First-principles data

## trigonal WSnBaO6 [No. 149]
CHGNet 0.3.0+D3(BJ) (machine-learned potential) results
second-order elastic constant C44: 26.69 GPa
polycrystalline Poisson's ratio ν (Hill average): 0.344
polycrystalline longitudinal sound velocity: 4.131 km/s
transverse sound velocity v_t of the polycrystalline aggregate: 2.013 km/s
Debye temperature from elastic constants: 267.5 K